With DFT (PBEsol), we obtain for AlTa₃C₂ (P6₃/mmc) (-2.25% uniaxial strain along [0001], other dimensions held) a density of states N(E) averaged over approximately E_F ± 0.4 eV of 0.208 states/eV per atom, a strain energy of 8.841 meV atom⁻¹ and a σ (uniaxial, tension positive) of -9.565 GPa.